GGA-PBEsol predicts that orthorhombic Y2Zn3MgSi4 [Fmmm, orthorhombic] (remark: doubtful: the cell and its end members may not have kept one structure) has an energy of mixing from Mg2YSi2 and Zn2YSi2 in the P4/mmm structure of 0.819 meV/atom.